Simulation summary

When the Cl_{C}–Mg_{Si} complex in 4H-SiC (space group No. 186) (4H polytype, charge 0, spin 1/2, on the hexagonal site of C and the quasi-cubic site of Si, about C1 symmetry, nucleus: Si with 3 C at 1.83 Å, 1 Cl at 2.47 Å and 3 Si at 2.61 to 2.64 Å, with the most spin) is calculated with HSE (remark: the isotropic part lacks core polarization), the isotropic ²⁹Si hyperfine coupling a is -111 MHz and the axial ²⁹Si hyperfine coupling b (A∥ = a + 2b) is -47.5 MHz.

We ran LAK on r2SCAN geometries on a Zn atom (bonded to 4 O; 3.30 Å from the defect) at interstitial H (charge -1; as H on metal; nearest metals Zn at 1.6 Å, Zn at 1.8 Å, Zn at 2.5 Å, In at 2.9 Å and Zn at 3.3 Å) in amorphous indium-zinc oxide (1:2 In:Zn) (remark: such values missed their lab check; a learned potential made the glass; usually not the lowest form at this charge) and found that its quadrupole coupling C_Q of ⁶⁷Zn is -13.5 MHz.

We ran BEEF-vdW on rev-vdW-DF2 geometries on an ordered monolayer of the amine C8H19N (R-NH2 → RNH2*, R = octyl) on bare β-Ga2O3(010) (3-molecule cell, 4.37 molecules/nm²) (remark: this kind of calculation missed its lab check; such changes were mostly too negative; includes a rearrangement of the surface) and found that its change in work function on coating (the step in the vacuum level, with no band bending) is -2.52 eV.

When a C atom (bonded to H and 3 F) of intact adsorbed CHF3 on fluorinated monoclinic HfO2(001), with 7.6 bridging F per nm² (coverage 0.95 per nm²) is calculated with r2SCAN ΔSCF on r2SCAN+rVV10 geometries (remark: its lab check passed, but had no case like this; one of several forms of this termination; the surface is metastable, as it has a lower form; less sure, as electrons probably drifted into a level that the hole pulls down), the core-level C 1s binding energy (from the vacuum level of the adsorbate-free surface, calibrated to one measured line) is 298.23 eV.

When the removal of one surface atom as GaCl3(g) on initially bare GaN(10-10), after adsorbing 6.1 Cl per nm² (0.99 nm² cell) is calculated with rev-vdW-DF2//r2SCAN+rVV10 (remark: not checked against measurements; a rebuilt layer, which a real surface needn't reach; an upper bound), the removal energy (at the easiest site found, with any ligands taken from the surface) is 3.05 eV.

When the reaction Al-O + CH3OH → Al-OCH3 + H-O of one molecule with one Al-O bond in LaAlO3 in non-crystalline form (typical-bond average, N = 2) is calculated with r2SCAN+rVV10 (remark: barely checked against measurements; a learned potential made the glass; probably about 0.2 eV too low, to judge by coupled cluster on molecules; the search is unsure in glasses with a metal; many such bonds gave no path; the molecule may have easier ways to react; at some sites the attacked bond doesn't fully break; at some sites a higher saddle may lie on the way), the transition-state energy (relative to the free gas and the empty glass) is 2.97 eV.

When the band of the rock of CH3 bonded to N (the 3rd highest in wavenumber of 4 such; 2 modes per cell) at the reacting site after the step O-H* + SiMe2(NMe2)2 → O-SiMe(NMe2)2* + CH4 on amorphous SiO2 surface with 4.1 OH groups per nm² (1.5 nm² supercell) is calculated with r2SCAN+rVV10 (remark: such values missed their lab check in r2SCAN+rVV10; one small patch, and a learned potential made the glass; the product may have lower forms), the harmonic wavenumber (intensity-weighted mean) is 1161 cm-1 and the harmonic wavenumber with D in place of H is 924 cm-1.

When Sr on Y's site in YAl3N4 (space group Cm) (an ordered alloy) is calculated with HSE, the distance from the Sr atom to its nearest neighbour, N (charge +3) is 2.22 Å, the displacement of the Sr atom from the lattice site (charge +3) is 0.30 Å, the distance from the Sr atom to its nearest neighbour, N (charge +1) is 2.24 Å, the displacement of the Sr atom from the lattice site (charge +1) is 0.20 Å, the distance from the Sr atom to its nearest neighbour, N (charge 0) is 2.25 Å and the displacement of the Sr atom from the lattice site (charge 0) is 0.18 Å.

When oxygen vacancy near the Al2O3/Si(001) interface (2.3 Å into the amorphous Al2O3 from interface 2, the lower (001) face of Si against Al2O3, at a site bonded to 3 Al, Fermi level at the VBM of Si, against O2 molecules) is calculated with r²SCAN (remark: one site in one model; not checked against measurements), the formation energy (charge 0) is 6.55 eV.

We ran r2SCAN+rVV10 on the band of the Rh-O stretch of O bonded to Mo and Rh (2 modes per cell) at the reacting site before the step MoO2Cl* → MoO2* + Cl* (earlier: MoO2Cl2 dissociates at its bond to Cl) on bare rhodium (111) substrate (1.0 nm² supercell) (remark: not checked against measurements) and found that its infrared intensity (per cell, field normal to the surface) is 2.4 km/mol.

We ran harmonic transition-state theory on rev-vdW-DF2 on loss of one H atom from adsorbed CH3CH(CH2)CH3 to the surface, forming CH3C(CH2)CH3* and H*, on Al-terminated NiAl(100) (remark: this method missed its lab check on barriers; the barrier may be too low, as DFT didn't follow the whole path) and found that its log10 of the forward rate constant in s⁻¹ (200 °C) is 6.1, its log10 of the forward rate constant in s⁻¹ (300 °C) is 7.4, its log10 of the forward rate constant in s⁻¹ (400 °C) is 8.2 and its log10 of the backward rate constant in s⁻¹ (300 °C, per site at unit coverages) is 4.0.

When an ordered monolayer of the phosphonic acid C8H19O3P (R-PO(OH)2 → RPO3H* + H*, R = octyl, H* on a surface anion) on clean hexagonal La2O3(0001) (2-molecule cell, 4.99 molecules/nm²) is calculated with rev-vdW-DF2 (remark: protons moved, so the layer isn't quite the equation's product; includes a rearrangement of the surface), the number of gauche bonds in the tails is 0 per cell, the mean number of bonds to the surface is 5 per molecule and the mean bond length from the molecule's O to the surface's La is 2.68 Å.